- Al₈Ir₂Ti [Immm, no. 71], lead-for-aluminum substitution (Pb_{Al}) (next to 7 Al, 3 Ir and 1 Ti), 6.25% Pb: BEEF-vdW (remark: doubtful: the average over energy may be far from the value at the Fermi level itself, and can even change the other way) electronic density of states near the Fermi level (within about 0.4 eV) 0.269 states/eV per atom
- ZrNiBi [F-43m], Cu substituting for Ni, 1 in 8: WC (remark: doubtful: the cell may not be fully relaxed) electronic density of states near the Fermi level (within about 0.4 eV) 0.732 states/eV per atom
- Cr₃Sn₂Se₈ [C2/m, no. 12], neutral selenium vacancy defect (Vac_{Se}) (next to 2 Cr and 1 Sn), 26-atom cell: GGA-PBEsol electronic density of states near the Fermi level (within about 0.4 eV) 0.330 states/eV per atom, spin polarization P close to the Fermi level 38.77 %, M_tot per cell 16.13 μ_B, max. atomic spin moment m_s 2.796 μ_B
- B2 W₀.₅Mo₀.₅: revTPSS electronic density of states near the Fermi level (within about 0.4 eV) 0.540 states/eV per atom